With HSE06, we obtain for one Cl atom replacing one O atom in amorphous Ga-Zn oxide (Ga:Zn atomic ratio 1:2) (E<sub>F</sub> at CBM, vs. ½Cl<sub>2</sub> and ½O<sub>2</sub>, original O-site coordination: 1 Ga (1.85 Å) + 3 Zn (1.97, 2.02, 2.12 Å)) (remark: a learned potential made the glass; not checked against measurements; one site in one model) an E<sub>form</sub>, charge state +1 of 2.03 eV.
Calculations on the gas-phase dissociation Sn(NEtMe)4⁻ → Sn(NEtMe)3⁻ + NEtMe with ωB97M-V//ωB97X-D3(BJ) (remark: not checked against measurements) yield a ΔE of dissociation at 0 K of 0.45 eV.
With r2SCAN+rVV10, we obtain for the reaction MoCl5 → MoCl4* + Cl* at a full inhibitor layer of butyltrihydroxysilane (bound by Si(nBu)(OH)3 → SiC4H11O3* + ½ H2; 5.4 per nm²) on pristine W(110) (supercell area of 1.48 nm²) (remark: not checked against measurements; from a constrained structure, not a true saddle; the adsorbed precursor is ionized, so this holds only at about one per cell; the inhibitors move aside, over an unknown barrier) a transition-state energy relative to the adsorbed state of 5.37 eV.
Calculations on the reaction [C2H3O2]* + Mo(PhEt)2 → [C2H3O2]Mo(PhEt)* + PhEt (Mo(PhEt)2 = bis(ethylbenzene)molybdenum) at a full inhibitor layer of acetic acid (bound by AcOH + NH2* → C2H3O2* + NH3; 4.3 per nm²) on amorphous Si<sub>3</sub>N<sub>4</sub> film surface with NH<sub>2</sub> and NH site densities of 4.3 and 4.3 nm⁻², respectively (supercell area of 1.16 nm²) with rev-vdW-DF2//r2SCAN+rVV10 (remark: not checked against measurements; its edge-sharing tetrahedra may be unusually reactive; one patch of a glass that a learned potential made; the slab has a lower form) yield an E(adsorbed products) − E(separated reactants) of 0.88 eV and a net reaction energy with reactants and products at infinite separation of 0.45 eV.
Calculations on the gas-phase dissociative ionization e⁻ + ReF2 → ReF + F⁺ + 2 e⁻ with PBE0-D3(BJ)//ωB97X-D3(BJ) (remark: not checked against measurements; a ground state's spin is unsure) yield a 0 K thermochemical limit for the reaction of 22.88 eV.
Calculations on the etch step *AlF2 + *O + HF(g) + H2O(g) → *AlF2-F + *O-H + H2O(g) (HF splitting its H-F bond over AlF2 and O, with H2O as the proton's relay) on a-Al<sub>2</sub>O<sub>3</sub> with a surface fluorine concentration of 7.2 at./nm² (site with one Al initially bonded to two F (1.65, 1.72 Å) and two O (1.79, 1.82 Å), cell area 1.11 nm²) with RPBE//r2SCAN+rVV10 (remark: not checked against measurements; one patch of a glass that a learned potential made; one site of one small amorphous model; other bonds change too; the surface is metastable, as it has a lower form) yield a reaction energy ΔE<sub>r</sub> (free reactants → free products) of -0.50 eV, a net energy change from separated reactants to separated products at the best site located of -1.47 eV and an energy of the adsorbed products relative to the separated reactants of -0.66 eV.
Calculations on NH2 adsorbed on Si0.5Ge0.5(100)-(2×1), with one H on each dimer atom (coverage 0.82 per nm², intact) with ωB97M-V//r2SCAN+rVV10 (remark: not checked against measurements; one random arrangement of the alloy; a bond of the surface opens) yield an energy of adsorption, negative when adsorption is favorable of -1.99 eV.
Calculations on the gas-phase reaction Y(iPr-amd)3 → Y(iPr-amd)2 + iPr-amd (iPr-amd: N,N'-diisopropylacetamidinato) with a collision-limit estimate on PBE0-D3(BJ) (remark: not checked against measurements; the functionals disagree widely) yield a log10 of the upper limit to the high-pressure-limit rate constant (s⁻¹) at 200 °C of -31.0, a log10 of the upper limit to the high-pressure-limit rate constant (s⁻¹) at 300 °C of -21.8 and a log10 of the upper limit to the high-pressure-limit rate constant (s⁻¹) at 400 °C of -15.3.